monoclinic HfO2 [P21/c], Si on Hf's site next to interstitial Cu, charge +1, atom: Cu with 5 O at 1.93 to 2.21 Å, 1 Si at 2.34 Å and 1 Hf at 2.80 Å, part of the defect by HSE06 ΔSCF on r2SCAN geometries (remark: such values missed their lab check, which had only other elements) -> Cu 2p core-level binding energy shift relative to substitutional Cu on the Hf site in charge state -3 2.57 eV
alpha-aluminum oxide, Cu_i-Zn_Al associate, charge 0, atom: Cu with 6 O at 2.00 to 2.14 Å and 2 Al at 2.17 to 2.31 Å, part of the defect by HSE06 ΔSCF on r2SCAN geometries (remark: such values missed their lab check, which had only other elements) -> Cu 2p core-level binding energy shift relative to substitutional Cu on the Al site in charge state -2 2.49 eV
low quartz (silicon dioxide), Cu_i-Ga_Si associate, charge 0, atom: Cu with 4 O at 1.98 to 2.41 Å, part of the defect by HSE06 ΔSCF on r2SCAN geometries (remark: such values missed their lab check, which had only other elements) -> Cu 2p BE shift referenced to the Cu_i defect with charge +1 -1.60 eV
cuprite copper(I) oxide, Zn_Cu, charge -1, atom: Cu with 2 O at 1.89 Å and 1 Zn at 2.48 Å, 2.5 Å from the defect by HSE06 ΔSCF on r2SCAN geometries (remark: such values missed their lab check, which had only other elements; less sure, as charge may have moved towards the hole) -> change in copper 2p binding energy from its perfect-crystal value -1.41 eV